Computed values

formula & case & method & result \\
\hline
gaseous Cu(OH)(dmap) & name: (1-dimethylamino-2-propoxo)(hydroxo)copper & ωB97X-D3(BJ) & shortest centre–ligand Cu–O bond distance 1.800 Å; maximum Cu–O distance (central atom to ligand) 1.819 Å; copper–nitrogen distance 2.028 Å; smallest ∠(N–Cu–O) 89 deg; widest N–Cu–O angle 107 deg; θ(O–Cu–O) 163 deg \\
gaseous Cu(hfac)2(NCMe) & NCMe: acetonitrile, hfac: hexafluoroacetylacetonato & PBE0-D3(BJ) & shortest Cu-O bond length (center to ligand) 1.926 Å; d_max(Cu-O), center to ligand 1.933 Å; coordination bond length Cu-N, central atom to ligand 2.418 Å; IAO charge on the central Cu 1.32 e; QTAIM atomic charge q(Cu) at the central atom 1.31 e \\
gaseous Cu(acac)(NCMe)⁺ & doublet, cation of: (acetonitrile)(acetylacetonato)copper & ωB97X-D3(BJ) & shortest centre–ligand Cu–O bond distance 1.805 Å; maximum Cu–O distance (central atom to ligand) 1.861 Å; copper–nitrogen distance 1.929 Å; smallest ∠(N–Cu–O) 105 deg; widest N–Cu–O angle 156 deg; θ(O–Cu–O) 99 deg \\
gaseous Cu(hfac)(SMe2) & hfac: hexafluoroacetylacetonato & PBE0-D3(BJ) & shortest Cu-O bond length (center to ligand) 1.959 Å; d_max(Cu-O), center to ligand 1.981 Å; coordination bond length Cu-S, central atom to ligand 2.129 Å; IAO charge on the central Cu 0.64 e; QTAIM atomic charge q(Cu) at the central atom 0.64 e \\
gaseous [Cu(OiPr)]2 & - & PBE0-D3(BJ) & shortest Cu-O bond length (center to ligand) 1.806 Å; d_max(Cu-O), center to ligand 1.902 Å; IAO charge on the central Cu 0.67 e; QTAIM atomic charge q(Cu) at the central atom 0.59 e; distance between the two central atoms 2.326 Å \\